Computed values

r2SCAN ΔSCF run on monoclinic HfO₂ (P2₁/c), complex formed by substitutional Y on the Hf site and substitutional Lu on the Hf site (Y_Hf–Lu_Hf), charge 0, atom: Y with 7 O at 2.16 to 3.02 Å, part of the defect (remark: such values missed their lab check, which had only other elements) finished: ΔE_B(Y 3d) relative to Y_Hf (q = -1) = 0.53 eV, initial-state contribution to the Y 3d core-level shift relative to substitutional Y on the Hf site in charge state -1 = 0.56 eV, final-state screening term in ΔE_B(Y 3d) relative to Y_Hf(q = -1) = -0.03 eV